Computed values

crystal; symmetry; system; functional; NH2 adsorption energy (r2SCAN) [eV]
Chevrel-phase Mo3Se4(10-11); -; -; DFT-r2SCAN; 0.21
VAs (vanadium arsenide); P6_3/mmc; (10-10) slab; DFT-r2SCAN; -1.11